DFT results

- Sr2Ag2Ga(100) surface (space group C2/c), thickness t = 20.0 Å: HISS (remark: doubtful: it includes the strain energy of another functional's geometry) surface energy σ 0.53 J m-2
- Pt2S3Se (space group P2_1/m), free-standing 2D crystal, 2L: HSE06+D3 cleaving energy 0.34 J m-2
- Hg6SeTe5 (space group P2), point defect V_Te[0] (site 1 of 3), pure-element reservoirs, 24-atom supercell: hybrid DFT (HSE06) (remark: doubtful: it includes the strain energy of another functional's geometry) formation energy E_f 1.00 eV
- ZrNbGa (space group P4/nmm), point defect Ga_Zr[0], pure-element reservoirs, 24-atom supercell: vdW-DF3-opt2 (remark: doubtful: it includes the strain energy of another functional's geometry) formation energy E_f 1.91 eV
- 6R-tantalum disulfide, point defect Ti_Ta (site 1 of 2), 1 of 8 replaced: r²SCAN+D3(BJ) energy of substitution -1.10 eV
- MnIrCoPb (space group Imm2): hybrid DFT (HSE06) computed energy gap 0.00 eV
- La2Rh4AlGe3 (space group P-4m2), point defect V_Rh[0] (site 1 of 3), pure-element reservoirs, 30-atom supercell: rev-vdW-DF2 (remark: doubtful: it includes the strain energy of another functional's geometry) formation energy E_f 1.61 eV
- MnFe5Al6 (space group Cmmm), Cd substituting for Al (next to 6 Al, 6 Fe and 2 Mn), 1 in 18: DFT (PBEsol) DOS near E_F (about ±0.4 eV) 1.034 states/eV per atom, near-E_F spin polarization -52.31 %, net μ_spin per cell 16.14 Bohr magnetons, largest single-site spin moment (m_max) 2.423 Bohr magnetons
- TaGe(001) surface (space group P2_13), thickness t = 5.1 Å: HSE12 computed energy gap 0.00 eV
- MgCd2Zn5O8 (space group Pm): hybrid DFT (HSE06) (remark: doubtful: it includes the strain energy of another functional's geometry) alloy formation enthalpy from the Pm parent compounds Mg3Zn5O8 and Cd3Zn5O8 -7.072 meV/atom
- Sc3PtNi2 (space group P4/mmm), Zr substituting for Sc (8-fold site), 1 in 12: mBEEF (remark: doubtful: it includes the strain energy of another functional's geometry) energy of substitution 0.12 eV
- Ge2PtSe2Te2 (space group C2/m): r²SCAN+rVV10 (remark: doubtful: it includes the strain energy of another functional's geometry) enthalpy of formation -0.29 eV per atom